DFT results

* underdense amorphous InGaZnO4 of density 4.75 g/cm³, O atom (bonded to 1 Ga and 2 Zn; 3.63 Å from the defect) at an O vacancy (charge +2; the missing O was bonded to 2 In and 1 Zn; nearest metals In at 2.5 Å, Zn at 2.6 Å, In at 2.7 Å, Ga at 3.3 Å and Ga at 3.6 Å): r²SCAN (remark: not checked against measurements; a learned potential made the glass; the structure isn't a minimum in HSE06; includes a lasting rearrangement of the glass; without the cell's charged background, about 0.2 eV higher per unit of positive charge; with the core hole its sign may differ) initial-state oxygen 1s core-electron binding energy minus its mean value in the film without defects 0.04 eV, O 1s binding energy shift without final-state effects, relative to the same atom in the absence of the defect 0.16 eV